DFT results

monoclinic CsSb$_2$O$_4$(PO$_4$) (C2/m)
functional: r2SCAN meta-GGA
bulk over shear modulus: 1.71
longitudinal sound speed: 5.73 km/s
transverse sound speed: 3.29 km/s
mean sound speed: 3.65 km/s
Debye temperature: 429 K
minimum lattice thermal conductivity: 1.1 W/(m K)

tetragonal FeIn$_2$O$_4$ (I4$_1$/amd)
functional: r2SCAN+U
bulk over shear modulus: 2.83
longitudinal sound speed: 5.95 km/s
transverse sound speed: 2.91 km/s
mean sound speed: 3.27 km/s
Debye temperature: 414 K
minimum lattice thermal conductivity: 1.2 W/(m K)

cubic TiV$_2$Rh (F$\bar{4}$3m)
functional: r2SCAN meta-GGA
remark: metallic, and in good metals electrons carry most of the heat
bulk over shear modulus: 2.14
longitudinal sound speed: 6.00 km/s
transverse sound speed: 3.22 km/s
mean sound speed: 3.60 km/s
Debye temperature: 443 K
minimum lattice thermal conductivity: 1.2 W/(m K)

tetragonal YTiCo$_2$ (P4/mmm)
functional: r2SCAN meta-GGA
remark: metallic, and in good metals electrons carry most of the heat
bulk over shear modulus: 1.75
longitudinal sound speed: 5.35 km/s
transverse sound speed: 3.05 km/s
mean sound speed: 3.38 km/s
Debye temperature: 399 K
minimum lattice thermal conductivity: 1.0 W/(m K)

YRh2Si (Cmcm)
functional: r2SCAN meta-GGA
remark: metallic, and in good metals electrons carry most of the heat
bulk over shear modulus: 2.95
longitudinal sound speed: 5.47 km/s
transverse sound speed: 2.64 km/s
mean sound speed: 2.97 km/s
Debye temperature: 340 K
minimum lattice thermal conductivity: 0.89 W/(m K)

tetragonal Ca$_2$MgGaN (P4/mmm)
functional: r2SCAN meta-GGA
remark: metallic, and in good metals electrons carry most of the heat
bulk over shear modulus: 1.40
longitudinal sound speed: 6.20 km/s
transverse sound speed: 3.75 km/s
mean sound speed: 4.15 km/s
Debye temperature: 453 K
minimum lattice thermal conductivity: 1.0 W/(m K)

orthorhombic Y$_6$Ru$_5$Ag (Immm)
functional: r2SCAN meta-GGA
remark: metallic, and in good metals electrons carry most of the heat
bulk over shear modulus: 2.41
longitudinal sound speed: 4.65 km/s
transverse sound speed: 2.40 km/s
mean sound speed: 2.69 km/s
Debye temperature: 294 K
minimum lattice thermal conductivity: 0.71 W/(m K)

monoclinic Hf$_2$TiNi$_2$Pd$_2$As$_4$ (Pm)
functional: r2SCAN meta-GGA
remark: metallic, and in good metals electrons carry most of the heat
bulk over shear modulus: 2.28
longitudinal sound speed: 4.89 km/s
transverse sound speed: 2.57 km/s
mean sound speed: 2.87 km/s
Debye temperature: 337 K
minimum lattice thermal conductivity: 0.87 W/(m K)

tetragonal TiV$_4$Al$_5$ (P4/mmm)
functional: r2SCAN meta-GGA
remark: metallic, and in good metals electrons carry most of the heat
bulk over shear modulus: 2.15
longitudinal sound speed: 6.54 km/s
transverse sound speed: 3.50 km/s
mean sound speed: 3.91 km/s
Debye temperature: 475 K
minimum lattice thermal conductivity: 1.3 W/(m K)

monoclinic GdBiO$_3$ (Cm)
functional: r2SCAN meta-GGA
bulk over shear modulus: 2.18
longitudinal sound speed: 3.53 km/s
transverse sound speed: 1.88 km/s
mean sound speed: 2.10 km/s
Debye temperature: 242 K
minimum lattice thermal conductivity: 0.61 W/(m K)

NbV2Sb (Ama2)
functional: r2SCAN meta-GGA
remark: metallic, and in good metals electrons carry most of the heat
bulk over shear modulus: 1.99
longitudinal sound speed: 5.83 km/s
transverse sound speed: 3.20 km/s
mean sound speed: 3.57 km/s
Debye temperature: 421 K
minimum lattice thermal conductivity: 1.1 W/(m K)

triclinic MgV$_4$O$_{10}$ (P$\bar{1}$)
functional: r2SCAN+U
bulk over shear modulus: 1.41
longitudinal sound speed: 6.31 km/s
transverse sound speed: 3.81 km/s
mean sound speed: 4.21 km/s
Debye temperature: 545 K
minimum lattice thermal conductivity: 1.5 W/(m K)

orthorhombic Tm(SeO$_3$)Cl (Pnma)
functional: r2SCAN meta-GGA
bulk over shear modulus: 1.91
longitudinal sound speed: 3.96 km/s
transverse sound speed: 2.20 km/s
mean sound speed: 2.45 km/s
Debye temperature: 279 K
minimum lattice thermal conductivity: 0.68 W/(m K)

monoclinic C$_6$H$_4$N$_2$S$_3$ (Cc)
functional: r2SCAN+rVV10
bulk over shear modulus: 1.78
longitudinal sound speed: 3.54 km/s
transverse sound speed: 2.00 km/s
mean sound speed: 2.23 km/s
Debye temperature: 285 K
minimum lattice thermal conductivity: 0.78 W/(m K)

hexagonal CoNi$_7$ (P$\bar{6}$m2)
functional: r2SCAN meta-GGA
remark: metallic, and in good metals electrons carry most of the heat
bulk over shear modulus: 2.74
longitudinal sound speed: 5.94 km/s
transverse sound speed: 2.94 km/s
mean sound speed: 3.30 km/s
Debye temperature: 448 K
minimum lattice thermal conductivity: 1.4 W/(m K)

monoclinic Mg$_3$Pd$_2$Ga$_4$ (C2/m)
functional: r2SCAN meta-GGA
remark: metallic, and in good metals electrons carry most of the heat
bulk over shear modulus: 2.65
longitudinal sound speed: 4.59 km/s
transverse sound speed: 2.30 km/s
mean sound speed: 2.58 km/s
Debye temperature: 299 K
minimum lattice thermal conductivity: 0.78 W/(m K)

monoclinic MnGa$_2$Br$_8$ (C2/m)
functional: r2SCAN+U+rVV10
bulk over shear modulus: 1.96
longitudinal sound speed: 2.14 km/s
transverse sound speed: 1.18 km/s
mean sound speed: 1.32 km/s
Debye temperature: 125 K
minimum lattice thermal conductivity: 0.26 W/(m K)

NdPd2Si2 (I4/mmm)
functional: r2SCAN meta-GGA
remark: metallic, and in good metals electrons carry most of the heat
bulk over shear modulus: 2.17
longitudinal sound speed: 5.31 km/s
transverse sound speed: 2.84 km/s
mean sound speed: 3.17 km/s
Debye temperature: 362 K
minimum lattice thermal conductivity: 0.90 W/(m K)

orthorhombic Sr$_4$SbNTe (Cmcm)
functional: r2SCAN+rVV10
bulk over shear modulus: 1.54
longitudinal sound speed: 4.16 km/s
transverse sound speed: 2.45 km/s
mean sound speed: 2.71 km/s
Debye temperature: 257 K
minimum lattice thermal conductivity: 0.51 W/(m K)

tetragonal YRhPd$_2$B (P4/mmm)
functional: r2SCAN meta-GGA
remark: metallic, and in good metals electrons carry most of the heat
bulk over shear modulus: 6.64
longitudinal sound speed: 4.72 km/s
transverse sound speed: 1.67 km/s
mean sound speed: 1.90 km/s
Debye temperature: 228 K
minimum lattice thermal conductivity: 0.73 W/(m K)

trigonal ordered Ge$_{0.5}$Si$_{0.5}$ (P$\bar{3}$m1)
functional: r2SCAN meta-GGA
bulk over shear modulus: 1.35
longitudinal sound speed: 6.54 km/s
transverse sound speed: 3.99 km/s
mean sound speed: 4.41 km/s
Debye temperature: 473 K
minimum lattice thermal conductivity: 1.0 W/(m K)

tetragonal Ti$_5$FeSb$_2$ (I4/mcm)
functional: r2SCAN meta-GGA
remark: metallic, and in good metals electrons carry most of the heat
bulk over shear modulus: 2.03
longitudinal sound speed: 5.62 km/s
transverse sound speed: 3.06 km/s
mean sound speed: 3.41 km/s
Debye temperature: 392 K
minimum lattice thermal conductivity: 0.97 W/(m K)

orthorhombic LaNi$_2$Zn$_{10}$ (Fmmm)
functional: r2SCAN meta-GGA
remark: metallic, and in good metals electrons carry most of the heat
bulk over shear modulus: 2.31
longitudinal sound speed: 4.45 km/s
transverse sound speed: 2.33 km/s
mean sound speed: 2.61 km/s
Debye temperature: 315 K
minimum lattice thermal conductivity: 0.83 W/(m K)

rhombohedral Li$_8$PbO$_6$ (R$\bar{3}$)
functional: r2SCAN meta-GGA
bulk over shear modulus: 1.62
longitudinal sound speed: 6.18 km/s
transverse sound speed: 3.60 km/s
mean sound speed: 3.99 km/s
Debye temperature: 568 K
minimum lattice thermal conductivity: 1.7 W/(m K)

tetragonal Pt$_5$TlP (P4/mmm)
functional: r2SCAN meta-GGA
remark: metallic, and in good metals electrons carry most of the heat
bulk over shear modulus: 3.95
longitudinal sound speed: 3.99 km/s
transverse sound speed: 1.74 km/s
mean sound speed: 1.96 km/s
Debye temperature: 231 K
minimum lattice thermal conductivity: 0.65 W/(m K)

tetragonal LaYTi (P4/nmm)
functional: r2SCAN meta-GGA
remark: metallic, and in good metals electrons carry most of the heat
bulk over shear modulus: 1.55
longitudinal sound speed: 3.86 km/s
transverse sound speed: 2.27 km/s
mean sound speed: 2.52 km/s
Debye temperature: 243 K
minimum lattice thermal conductivity: 0.49 W/(m K)

tetragonal ZrPt$_6$Cu (P4/mmm)
functional: r2SCAN meta-GGA
remark: metallic, and in good metals electrons carry most of the heat
bulk over shear modulus: 2.85
longitudinal sound speed: 4.43 km/s
transverse sound speed: 2.17 km/s
mean sound speed: 2.43 km/s
Debye temperature: 292 K
minimum lattice thermal conductivity: 0.79 W/(m K)

monoclinic La$_6$AsTe$_3$S$_2$ (C2/m)
functional: r2SCAN+rVV10
remark: metallic, and in good metals electrons carry most of the heat
bulk over shear modulus: 1.86
longitudinal sound speed: 4.34 km/s
transverse sound speed: 2.43 km/s
mean sound speed: 2.71 km/s
Debye temperature: 259 K
minimum lattice thermal conductivity: 0.53 W/(m K)

monoclinic Sr$_3$UO$_2$(TeO$_3$)$_4$ (C2/c)
functional: r2SCAN meta-GGA
bulk over shear modulus: 1.46
longitudinal sound speed: 3.47 km/s
transverse sound speed: 2.07 km/s
mean sound speed: 2.29 km/s
Debye temperature: 263 K
minimum lattice thermal conductivity: 0.63 W/(m K)

orthorhombic LiSiB$_6$ (Cmce)
functional: r2SCAN meta-GGA
bulk over shear modulus: 1.12
longitudinal sound speed: 12.5 km/s
transverse sound speed: 7.98 km/s
mean sound speed: 8.77 km/s
Debye temperature: 1264 K
minimum lattice thermal conductivity: 3.7 W/(m K)

A-site-ordered spinel CuInCr$_4$Se$_8$
functional: r2SCAN meta-GGA
bulk over shear modulus: 2.25
longitudinal sound speed: 4.62 km/s
transverse sound speed: 2.44 km/s
mean sound speed: 2.73 km/s
Debye temperature: 292 K
minimum lattice thermal conductivity: 0.68 W/(m K)

rhombohedral Li$_{16}$Nb$_2$ON$_8$ (R$\bar{3}$)
functional: r2SCAN meta-GGA
bulk over shear modulus: 1.29
longitudinal sound speed: 8.02 km/s
transverse sound speed: 4.95 km/s
mean sound speed: 5.46 km/s
Debye temperature: 767 K
minimum lattice thermal conductivity: 2.2 W/(m K)